First-principles data

Compound & Space group & Case & Theory & Remark & Result \\
\hline
Ta3V3In2 & I4mm & - & AM05 & - & near-Fermi-level density of states (DOS, window half-width ≈ 0.2 eV) 0.700 states/eV per atom \\
tetragonal Al$_2$Ag$_2$La & No. 139 & - & PET-MAD-S 1.6 (machine-learned potential) & doubtful: it relaxed to a cell whose proportions differ from the given one's by over 8%; without LO-TO splitting & maximum zone-center phonon frequency (no LO-TO splitting) 333 cm-1 \\
orthorhombic Rh$_4$SmLaSi$_4$ & No. 65 & (010) plane strained biaxially by -1% & HSE06 & - & near-Fermi-level density of states (DOS, window half-width ≈ 0.2 eV) 0.337 states/eV per atom; spin polarization near the Fermi level 9.40 % \\
Cu2MoSe4 & I-42m & - & LDA & - & lowest zone-center optical phonon frequency (negative if imaginary) 77.00 cm-1 \\
triclinic C$_{10}$H$_8$N$_2$S & No. 2 & 4.5 GPa & HSE06+D3(BJ) & - & calculated band gap E$_g$ 3.70 eV \\
tetragonal Co$_4$TiGe$_3$ & No. 139 & - & r²SCAN & doubtful & elastic stiffness constant C$_{44}$ 34.72 GPa; Poisson's ratio (Hill) 0.370; longitudinal acoustic velocity (polycrystalline average) 5.446 km/s; polycrystalline shear wave velocity 2.474 km/s; elastic-constant Debye temperature T$_D$ 360.9 K \\
monoclinic PbCd$_4$S$_3$Te$_2$ & No. 8 & - & r²SCAN & - & ΔE$_f$ -0.58 eV per atom \\
BaEuCu2Se2F2 & P4mm & -1% biaxial strain in the (001) plane & GGA-PBEsol & - & largest atomic spin magnetic moment 6.621 μ_B; strain energy 1.223 meV/atom; half-trace of the in-plane stress tensor (compression negative) -0.956 GPa \\
C14H16As2S6 & P-1 & at 4 GPa & HSE06+D3(BJ) & - & calculated band gap E$_g$ 1.13 eV \\
trigonal Pt$_4$S$_6$SeTe & No. 156 & - & MACE-MPA-0 (machine-learned potential) & doubtful: it includes the strain energy of another functional's geometry & ΔE$_f$ -0.31 eV per atom \\
tetragonal Zn$_2$PdY$_3$ & No. 123 & +2.4% [001] uniaxial strain, lateral dimensions fixed & PET-OMat-S (machine-learned potential) & - & strain energy 3.884 meV/atom; σ$_{uniaxial}$ (tensile > 0) 2.228 GPa \\
trigonal ZnScCsF$_6$ & No. 149 & - & GGA-PBEsol & - & ΔE$_f$ -3.19 eV per atom \\
monoclinic Ta$_2$AlLaO$_8$ & No. 3 & - & GGA-PBEsol & - & ΔE$_f$ -3.05 eV per atom \\
CoCu & P-3m1 & - & r²SCAN & - & calculated band gap E$_g$ 0.00 eV \\
orthorhombic Mg$_4$ZnSeTe$_4$ & No. 44 & - & r²SCAN & - & average electron effective mass 0.21 m0 \\
tetragonal MnWTi & No. 107 & (110) plane strained biaxially by +2% & GGA-PBEsol & - & near-Fermi-level density of states (DOS, window half-width ≈ 0.2 eV) 0.441 states/eV per atom; avg. Fermi velocity v$_F$ 5.204 10⁵ m/s; strain energy 11.53 meV/atom; half-trace of the in-plane stress tensor (compression negative) 6.645 GPa \\
orthorhombic AlNiRhMn & No. 47 & - & LDA & - & ΔE$_f$ -0.40 eV per atom \\
Mo4Co3Pt3 & P3m1 & - & GGA-PBEsol & - & volume per atom 13.9 Å³/atom \\
monoclinic C$_{10}$H$_{10}$Cl$_6$IN$_2$P & No. 12 & - & r2SCAN+D3(BJ) & doubtful & hole conductivity effective mass (directional harmonic mean) 1.950 m0 \\
trigonal NiLaO$_6$Cl & No. 149 & - & r²SCAN & not the ground state & volume per atom 11.9 Å³/atom \\
cubic ReKF$_6$ & No. 225 & - & PET-OMat-S (machine-learned potential) & - & volume per atom 24.0 Å³/atom \\
CSi7 & P-4m2 & - & PET-OMAD-S (machine-learned potential) & - & shear modulus (VRH average) 59.05 GPa; Hill Young's modulus E$_H$ 149.2 GPa; elastic stiffness constant C$_{11}$ 188.9 GPa; elastic stiffness constant C$_{12}$ 51.46 GPa; elastic stiffness constant C$_{13}$ 72.62 GPa; elastic stiffness constant C$_{33}$ 174.8 GPa \\
orthorhombic FeMnNb & No. 74 & +2% strain applied along the [100] axis & LAK & - & near-Fermi-level density of states (DOS, window half-width ≈ 0.2 eV) 1.136 states/eV per atom \\
trigonal PdWTe$_3$Se & No. 156 & - & HSE12s & - & calculated band gap E$_g$ 0.00 eV \\
tetragonal Ni$_5$Co$_4$Mo$_3$ & No. 123 & -0.75% strain applied along the [110] axis & r²SCAN & - & mean transverse strain ε$_{trans}$ 0.242 % \\
rhombohedral AsSe$_2$ & No. 166 & - & LDA & doubtful: it includes the strain energy of another functional's geometry & ΔE$_f$ -0.02 eV per atom \\
tetragonal Ni$_2$VTiSi$_4$ & No. 123 & P4/mmm configuration, 67% heteroatomic pairs & r²SCAN & - & a-axis length 3.756 Å; c 6.868 Å; crystal density 5.630 g cm⁻³; average nearest-neighbor distance 2.531 Å \\
orthorhombic ordered SnS$_{0.2}$Te$_{0.8}$ & No. 44 & (100) plane strained biaxially by +1.5% & PET-MAD-S 1.6 (machine-learned potential) & - & volume per atom 32.3 Å³/atom \\
cubic NiLuLiSi & No. 216 & - & TASK & - & average electron effective mass 0.60 m0 \\
orthorhombic AlFe$_5$Ti$_6$ & No. 71 & - & MACE-MPA-0 (machine-learned potential) & - & volume per atom 13.4 Å³/atom \\
cubic MnCaBa$_2$O$_6$ & No. 225 & - & HSE06 & - & largest atomic spin magnetic moment 2.942 μ_B \\
tetragonal GaSr$_3$ & No. 123 & - & MS-B86bl & - & volume per atom 43.5 Å³/atom \\